Compound; Case; Method; Remark; Bulk-based ionization potential (IP) of the surface with higher E_vac [eV]; Ionization energy from the bulk VBM at the surface with the lower vacuum level [eV]
unsupported (011) nanosheet comprising 8 cationic layers of m-Hf₀.₅Zr₀.₅O₂ (P21/c); ordering: alternating Hf/Zr planes, added O (as peroxide): 3 per face per cell, cell area: 38 Å²; one-shot HSE06 on r2SCAN+rVV10 orbitals and geometries; "this method missed its lab check; the k-mesh can miss a band edge"; 9.20; 8.42